Simulation summary

formula & space group & system & method & remark & result \\
\hline
Y2FeC2 & C2/m & - & DFT-r2SCAN & - & ρ 5.34 g cm⁻³; formation energy with respect to competing phases 28 meV/atom; cohesive energy E$_c$ 5.97 eV atom⁻¹; electronic density of states at the Fermi level N(E$_F$) 0.46 per eV per atom \\
Zn$_4$Ta$_2$O$_9$ & P$\bar{3}$c1, no. 165 & - & TASK & - & calculated E$_g$^dir − E$_g$ (TASK) 0.07 eV \\
V4O9 & Pnma & - & DFT-r2SCAN & - & maximum local magnetic moment 0.59 Bohr magnetons; μ$_{0M}$ 0.16 T; magnitude of the spin polarization at the Fermi level 100 %; energy change from FM to the most stable non-FM ordering 4 meV per magnetic atom \\
Ag$_2$InGaS$_4$ & I$\bar{4}$, no. 82 & - & r2SCANh & - & mean atomic volume 23 Å³ per atom \\
SrAgO$_2$ & C2/m, no. 12 & - & HSE06, of the electrons alone, at long wavelengths & - & optical birefringence 0.781; index of refraction 2.417 \\
PdTe$_5$ & P2/m, no. 10 & (10$\bar{1}$)-oriented surface & r2SCAN+rVV10 & - & work function φ 4.8 eV \\
Y$_2$HfO$_5$ & Cmcm, no. 63 & - & r2SCAN, harmonic & - & min ω$_{opt}$(Γ) (r2SCAN, < 0 if imaginary) 74 cm-1; max. phonon frequency at q = 0 (r2SCAN, without NAC) 715 cm-1; softest cell-doubling zone-boundary phonon in r2SCAN (imaginary frequencies given as negative) 33 cm-1; r2SCAN imaginary soft-mode frequency (most negative value, 0 if none) 0 cm-1; highest frequency in the r²SCAN phonon dispersion 771 cm-1; r²SCAN mean phonon frequency 334 cm-1 \\
NiTa8C4S8 & R-3m & - & r2SCAN, for the best-conducting or the mean polarisation & above a zero of ε1 at 1.88 eV that is too damped to count & energy ħω_pl of the lowest plasma resonance (highest-conductivity or mean polarisation) 22.55 eV \\